| Formula | System | Theory | Direction-averaged surface stress (tensile positive) [N/m] |
|---|---|---|---|
| C15 Ir2Gd | (110) facet, half a layer of Ir termination above GdIr | r²SCAN | 1.7 |